First-principles data

Zr<sub>2</sub>Se (space group P6<sub>3</sub>/mmc), +1% biaxial strain in the (11-20) plane
functional: r²SCAN
remark: without LO-TO splitting
maximum zone-center phonon frequency (no LO-TO splitting): 234 cm-1

KRb3Ag4Se4 (space group I4mm, tetragonal), [001]–[110] shear strain: +3.6%
functional: HSE
remark: without LO-TO splitting
maximum zone-center phonon frequency (no LO-TO splitting): 138 cm-1

Ni<sub>2</sub>PtAg<sub>3</sub>Bi<sub>6</sub> (space group R-3), +1% biaxial strain in the (0001) plane, other dimensions held
functional: GGA-PBEsol
remark: without LO-TO splitting
maximum zone-center phonon frequency (no LO-TO splitting): 171 cm-1

ZrSHCl (space group R3m), -1.2% uniaxial strain along [1-100]
functional: r²SCAN+D3(BJ)
remark: without LO-TO splitting
maximum zone-center phonon frequency (no LO-TO splitting): 1392 cm-1

ZrPd<sub>2</sub>Mg (space group Fm-3m)
functional: HSE12
remark: without LO-TO splitting
maximum zone-center phonon frequency (no LO-TO splitting): 262 cm-1

Pt4Pb (space group I4/m)
functional: HSE12s
remark: without LO-TO splitting
maximum zone-center phonon frequency (no LO-TO splitting): 150 cm-1

MgZn<sub>2</sub>Ge<sub>3</sub>As<sub>6</sub> (space group C2), on the lattice of Zn2CdGe3As6
functional: GGA-PBEsol
remark: without LO-TO splitting
maximum zone-center phonon frequency (no LO-TO splitting): 323 cm-1

LuZr<sub>3</sub>N<sub>4</sub> (space group Pm-3m)
functional: MACE-MPA-0 (machine-learned potential)
remark: without LO-TO splitting
maximum zone-center phonon frequency (no LO-TO splitting): 450 cm-1

Y<sub>2</sub>Pd<sub>4</sub>AlGa<sub>3</sub> (space group Amm2)
functional: r²SCAN
remark: without LO-TO splitting
maximum zone-center phonon frequency (no LO-TO splitting): 331 cm-1

Al4SbP3 (space group P21)
functional: HISS
remark: without LO-TO splitting
maximum zone-center phonon frequency (no LO-TO splitting): 447 cm-1

LuLaO2 (space group R-3m)
functional: GGA-PBEsol
remark: without LO-TO splitting
maximum zone-center phonon frequency (no LO-TO splitting): 437 cm-1

Ta2Se3 (space group P21/m)
functional: r²SCAN
remark: without LO-TO splitting
maximum zone-center phonon frequency (no LO-TO splitting): 282 cm-1

GeSiS<sub>4</sub> (space group I-4)
functional: r²SCAN
remark: without LO-TO splitting
maximum zone-center phonon frequency (no LO-TO splitting): 527 cm-1

MgPb<sub>4</sub>Se<sub>2</sub>Te<sub>3</sub> (space group R3m)
functional: PET-OMat-S (machine-learned potential)
remark: without LO-TO splitting
maximum zone-center phonon frequency (no LO-TO splitting): 229 cm-1

MgHfO3 (space group R-3)
functional: AM05
remark: without LO-TO splitting
maximum zone-center phonon frequency (no LO-TO splitting): 665 cm-1

Hf<sub>6</sub>PtAl<sub>2</sub> (space group P-62m), -3% biaxial strain in the (11-20) plane, other dimensions held
functional: r²SCAN
remark: without LO-TO splitting
maximum zone-center phonon frequency (no LO-TO splitting): 351 cm-1